DFT results

* intermetallic AgRu₇ [P4/mmm]: PBEsol incompressibility 280 GPa